{"formula": "Mo (molybdenum)", "sg": "No. 229", "case": "(100) biaxial tension, equal in-plane strains, zero out-of-plane normal stress", "xc": "r²SCAN", "ε_⊥ at biaxial strain ε_∥ = 9% [%]": -6.5, "ε_⊥ at biaxial strain ε_∥ = 9.5% [%]": -7.5, "ε_⊥ at biaxial strain ε_∥ = 10% [%]": -9.2}
{"formula": "GaN (gallium nitride)", "sg": "No. 186", "case": "ordered substitutional alloy with Al occupying 1/2 of the Ga sites, WZ, GaAlN2 cell, P3m1, net charge 0, full Al (0001) planes, pure shear on the (10-10)[-12-10] slip system, other σ_ij relaxed", "xc": "r²SCAN", "strain perpendicular to the slip plane at a shear strain of 21% [%]": 2.7, "strain perpendicular to the slip plane at a shear strain of 24.5% [%]": 3.2, "strain perpendicular to the slip plane at a shear strain of 28% [%]": 3.7, "strain perpendicular to the slip plane at a shear strain of 31.5% [%]": 4.1}